DFT results

With PBEsol (partly with r²SCAN force constants) + T-matrix and Boltzmann transport, we obtain for Al on Si's site in 4H-SiC (space group P63mc) (4H polytype, hexagonal (h) Si site, charge -1, no free-carrier scattering, 1e20 defects/cm³) (remark: the same calculation in r2SCAN missed its lab check on dopants that give free carriers) a ⟨τph-def⁻¹⟩ at 2 THz (mass difference only) of 0.00013 ns⁻¹, a ⟨τph-def⁻¹⟩ at 3 THz (mass difference only) of 0.00068 ns⁻¹, a ⟨τph-def⁻¹⟩ at 4 THz (mass difference only) of 0.0023 ns⁻¹, a ⟨τph-def⁻¹⟩ at 6 THz (mass difference only) of 0.016 ns⁻¹, a ⟨τph-def⁻¹⟩ at 8 THz (mass difference only) of 0.10 ns⁻¹ and a ⟨τph-def⁻¹⟩ at 12 THz (mass difference only) of 0.36 ns⁻¹.